When gaseous Hf(CF3)Cl3 (name: trichloro(trifluoromethyl)hafnium) is calculated with PBE0-D3(BJ)//ωB97X-D3(BJ) (remark: not checked against measurements), the ionization energy without geometry relaxation is 11.14 eV, the adiabatic IE with rearrangement upon ionization is 9.82 eV, the E(neutral) − E(anion) with both at the neutral equilibrium geometry is 1.09 eV, the AEA is 1.52 eV and the anion vertical detachment energy is 2.47 eV.
When the reaction PH3(g) → PH2* + H* (dissociative adsorption) at the two atoms of one dimer (bare Si and bare Si) on clean 2×1-reconstructed Si(001) surface with one Ge impurity just beneath the reaction site (2.36 nm² cell) is calculated with rev-vdW-DF2//r²SCAN+rVV10 (remark: not checked against measurements), the reactant adsorption energy (negative if bound) is -1.15 eV and the overall reaction energy, from the separated reactants to the product is -2.15 eV.
When polar orthorhombic (Pca21) Hf0.5Zr0.5O2 with uncompensated vacancies on 3.12% of the O sites ((111) film at +2% biaxial strain, one quasi-random Hf16Zr16O62 cell, single domain, axis 1 the long one and 3 along the polarization as counted from fluorite) is calculated with LDA (remark: not checked against measurements), the elastic tensor component C11 is 356 GPa, the elastic tensor component C22 is 372 GPa, the elastic tensor component C33 is 344 GPa, the elastic tensor component C23 is 117 GPa, the elastic tensor component C13 is 106 GPa and the elastic tensor component C12 is 138 GPa.
When L12 Rh3V ((111) top surface, current in that plane and perpendicular to [10-1], single crystal with fully diffuse surfaces) is calculated with r²SCAN + a Boltzmann size-effect model (remark: not checked against measurements; its bulk resistivity comes from a calculation that missed its lab check), the thin-film resistivity at 295 K and 5 nm thickness is 19.3 μΩ-cm, the thin-film resistivity at 295 K and 10 nm thickness is 14.9 μΩ-cm and the thin-film resistivity at 295 K and 20 nm thickness is 12.5 μΩ-cm.
We ran transition-state theory on r²SCAN+rVV10 on MoCl5 adsorbed on a full inhibitor layer of butylphosphonic acid (bound by BuPO3H2 + OH* → PC4H10O3* + H2O; 1.4 per nm²) on amorphous WO3, OH coverage 4.1 nm⁻² (native WOx model) (1.46 nm² cell) (remark: not checked against measurements; one patch of a glass that a learned potential made; with estimated vibrations) and found that its Arrhenius E_des for intact molecular desorption at 400 °C is 0.86 eV, its log10 A (s⁻¹), molecular desorption, 400 °C is 17.3, its log10 of the molecular desorption rate constant in s⁻¹ at 250 °C is 9.0, its log10 of the molecular desorption rate constant in s⁻¹ at 400 °C is 10.9 and its log10 of the molecular desorption rate constant in s⁻¹ at 550 °C is 12.0.
We ran B2GP-PLYP-D3(BJ)//ωB97X-D3(BJ) on the gas-phase dissociative electron attachment e⁻ + GeEtCl → GeEt + Cl⁻ (remark: not checked against measurements) and found that its 0 K thermochemical limit for the reaction is 0.63 eV.
When an O atom (bonded to 4 Zn at 1.97 to 2.02 Å) in indium zinc oxide (amorphous, 1 In per 2 Zn) (defect-free, quenched sample 1) is calculated with r²SCAN (remark: such values missed their lab check; a learned potential made the glass), the ¹⁷O quadrupole coupling C_Q (eQV_zz/h) is 2.63 MHz and the η_Q is 0.45.
When wz-GaN:Sr,Ti with 4.17% Sr and 4.17% Ti as percentages of all cation sites (stress-free, one quasi-random Ga44Sr2Ti2N48 cell, single domain) is calculated with LDA (remark: not checked against measurements), the elastic tensor component C11 is 328 GPa, the elastic tensor component C12 is 137 GPa, the elastic tensor component C13 is 108 GPa, the elastic tensor component C33 is 353 GPa and the elastic tensor component C44 is 85 GPa.
When yttrium at the boron position in cubic BP (neutral, Y relaxed off the site, 1e20 defects/cm³, 300 K, relaxation-time approximation) is calculated with PBEsol (partly with r²SCAN force constants) + T-matrix and Boltzmann transport (remark: the same calculation in r2SCAN missed its lab check; may not be converged in the phonon mesh; from a small supercell, whose images affect the defect strongly), the 50% accumulation frequency of the lattice thermal conductivity is 4.7 THz and the Λ_ph at 50% cumulative κ_ph is 92 nm.
When the initial uptake of bis(ethylcyclopentadienyl)ruthenium after the inhibitor butanoic acid (100 Pa; a full layer wherever it stays) on bare Ru(0001) surface versus a methylated amorphous SiO2 surface used to model SiOCH, with 2.8 Si-CH3 and 1.4 OH per nm² (precursor at 10 Pa) is calculated with transition-state theory on r²SCAN+rVV10 (no better than guessing on published processes) (remark: this method missed its lab check on sticking probabilities; first steps on ideal surfaces, not a film's selectivity; one patch of a glass that a learned potential made; the slab may have a lower form; this approach missed its lab check on selectivity; uptake on Ru(0001) is rough), the log10 of the uptake rate ratio of Ru(0001) to SiOCH at 150 °C is -17.9 and the log10 of the uptake rate ratio of Ru(0001) to SiOCH at 250 °C is -15.6.
We ran r²SCAN on a Ga atom (neighbours O at 1.80, 1.86 and 1.87 Å; H at 1.62 Å; nearest metal In at 3.01 Å; 1.62 Å from the defect) at an O vacancy holding one H (charge +1; as H on metal; the missing O was bonded to 1 In and 2 Ga; nearest metals Ga at 1.7 Å, In at 2.2 Å, Ga at 2.4 Å, Ga at 2.7 Å and Ga at 3.5 Å) in indium gallium oxide (amorphous, 3 In per 1 Ga) (remark: such values missed their lab check; a learned potential made the glass; the sign means little, as η is near 1) and found that its ⁷¹Ga quadrupole coupling C_Q (eQV_zz/h) is 14.7 MHz and its η_Q is 0.83.
When the gas-phase dissociative electron attachment e⁻ + GeH3(NEt2) → GeH2(NEt2)⁻ + H is calculated with B2GP-PLYP-D3(BJ)//ωB97X-D3(BJ) (remark: not checked against measurements), the 0 K thermochemical limit for the reaction is 1.83 eV.